Experiment gives HfSe2 (P-3m1) a density of 7.46 g/cm³. PBE gives HfSe$_{2}$ (hafnium selenide) in P$\bar{3}$m1 a crystallographic density D$_{x}$ of 6.43 g/cm3, an energy relative to competing phases of -193 meV/atom and a cohesive energy E$_{c}$ of 5.23 eV per atom.
r²SCAN+rVV10 gives BaOS$_{2}$Si in P2$_{1}$2$_{1}$2$_{1}$ a crystallographic density D$_{x}$ of 3.54 g/cm3, an energy relative to competing phases of 13 meV/atom and a cohesive energy E$_{c}$ of 5.46 eV per atom.
r²SCAN+U gives Li$_{3}$AlMo$_{2}$O$_{6}$ (lithium aluminum molybdenum oxide) in C2/m a crystallographic density D$_{x}$ of 4.87 g/cm3.
PBE gives ClCrSe in F$\bar{4}$3m a crystallographic density D$_{x}$ of 4.06 g/cm3, an energy relative to competing phases of 3 meV/atom and a cohesive energy E$_{c}$ of 3.54 eV per atom.
r2SCAN gives Zr$_{4}$PtSi$_{2}$ (zirconium platinum silicide) in Cmmm a crystallographic density D$_{x}$ of 7.77 g/cm3, an energy relative to competing phases of 239 meV/atom, a cohesive energy E$_{c}$ of 6.17 eV per atom and a DOS at the Fermi level of 0.65 per eV per atom.
r²SCAN+U predicts that FeVO$_{3}$ (iron vanadium oxide) in Cmcm has a crystallographic density D$_{x}$ of 3.58 g/cm3 and an energy relative to competing phases of 33 meV/atom.
r2SCAN gives the Yb-Ga compound YbGa in I4/mmm a crystallographic density D$_{x}$ of 9.09 g/cm3, a cohesive energy E$_{c}$ of 3.05 eV per atom and a DOS at the Fermi level of 0.825 per eV per atom.
r2SCAN gives K$_{2}$PtH$_{4}$ (potassium platinum hydride) in P4$_{2}$/mnm a crystallographic density D$_{x}$ of 3.64 g/cm3, an energy relative to competing phases of -37 meV/atom and a cohesive energy E$_{c}$ of 2.88 eV per atom.
Measurements on Ti6O11 (P-1) find a cohesive energy of 6.5652 eV per atom (0 K). r2SCAN gives Ti$_{6}$O$_{11}$ (titanium oxide) in C2/m a crystallographic density D$_{x}$ of 3.92 g/cm3, an energy relative to competing phases of 53 meV/atom, a cohesive energy E$_{c}$ of 6.72 eV per atom and a DOS at the Fermi level of 0.38 per eV per atom.
r²SCAN+rVV10 predicts that HgAuI$_{3}$ (mercury gold iodide) in P2$_{1}$ (no spin) has a crystallographic density D$_{x}$ of 7.05 g/cm3 and a cohesive energy E$_{c}$ of 1.97 eV per atom.
r²SCAN+rVV10 predicts that ClCuTe in C2 has a crystallographic density D$_{x}$ of 4.63 g/cm3, an energy relative to competing phases of 51 meV/atom and a cohesive energy E$_{c}$ of 3.06 eV per atom.
r2SCAN predicts that the Y-Rh-In compound YRhIn$_{2}$ in Cmcm has a crystallographic density D$_{x}$ of 8.08 g/cm3, an energy relative to competing phases of -22 meV/atom and a DOS at the Fermi level of 0.56 per eV per atom.
r2SCAN predicts that Cu2SnS4 in I-4 has a crystallographic density D$_{x}$ of 4.25 g/cm3, a cohesive energy E$_{c}$ of 3.54 eV per atom and a DOS at the Fermi level of 0.842 per eV per atom.
Experimentally, Tl2Te3 (monoclinic, Cc) has a density of 7.988 g/cm³ (X-ray density, X-ray diffraction). r²SCAN+rVV10 gives Tl$_{2}$Te$_{3}$ (thallium telluride) in Immm a crystallographic density D$_{x}$ of 7.73 g/cm3, an energy relative to competing phases of 13 meV/atom and a cohesive energy E$_{c}$ of 2.65 eV per atom.
r2SCAN predicts that Ca$_{6}$NiP$_{4}$ (calcium nickel phosphide) in P6$_{3}$mc has a crystallographic density D$_{x}$ of 2.81 g/cm3, an energy relative to competing phases of 78 meV/atom and a cohesive energy E$_{c}$ of 3.93 eV per atom.
r2SCAN predicts that BaCu2As2 in I4/mmm has a crystallographic density D$_{x}$ of 6.61 g/cm3, an energy relative to competing phases of 8 meV/atom, a cohesive energy E$_{c}$ of 3.73 eV per atom and a DOS at the Fermi level of 0.48 per eV per atom.